First-principles data

## amorphous 2:2:1 indium-gallium-zinc oxide, In atom (bonded to 5 O at 2.02 to 2.46 Å), defect-free, quenched sample 5
r2SCAN with semicore states results
remark: such values missed their lab check, which had only other elements; a learned potential made the glass; the sign means little, as η is near 1
¹¹⁵In NMR quadrupolar coupling parameter C_Q: -220 MHz

## amorphous In-Ga-Zn oxide (In:Ga:Zn = 2:1:2), In atom (bonded to 6 O; 2.61 Å from the defect) at an O vacancy (charge 0; the missing O was bonded to 2 In and 2 Zn; nearest metals Zn at 1.6 Å, Zn at 1.7 Å, In at 1.9 Å, In at 2.6 Å and Ga at 3.4 Å)
LAK on r2SCAN geometries results
remark: such values missed their lab check, which had only other elements; a learned potential made the glass
¹¹⁵In NMR quadrupolar coupling parameter C_Q: -234 MHz